{"compound": "BiSbTe₃", "space_group": "P2/m", "system": "Ta at an interstitial site, an ordered alloy", "method": "r2SCAN+rVV10", "remark": "this charge state isn't settled", "net atomic charge of Ta from Bader analysis, defect charge state +5 [e]": 1.50, "net atomic charge of Ta from Bader analysis, defect charge state +3 [e]": 1.37, "net atomic charge of Ta from Bader analysis, defect charge state +2 [e]": 1.29, "net atomic charge of Ta from Bader analysis, defect charge state +1 [e]": 1.20, "net atomic charge of Ta from Bader analysis, defect charge state -1 [e]": 1.07}
{"compound": "cubic BN", "system": "Ta at an interstitial site", "method": "DFT-r2SCAN", "net atomic charge of Ta from Bader analysis, defect charge state -1 [e]": 1.22}
{"compound": "luzonite Ga₀.₇₅Al₀.₂₅As", "system": "Ta-on-Al substitution, an ordered alloy", "method": "DFT-r2SCAN", "net atomic charge of Ta from Bader analysis, defect charge state +2 [e]": 1.59, "net atomic charge of Ta from Bader analysis, defect charge state +1 [e]": 1.46, "net atomic charge of Ta from Bader analysis, defect charge state 0 [e]": 1.29}
{"compound": "zinc blende CdTe", "space_group": "F4̄3m", "system": "Ta-on-Cd substitution", "method": "r2SCAN+rVV10", "net atomic charge of Ta from Bader analysis, defect charge state +3 [e]": 1.53, "net atomic charge of Ta from Bader analysis, defect charge state +2 [e]": 1.41, "net atomic charge of Ta from Bader analysis, defect charge state +1 [e]": 1.26}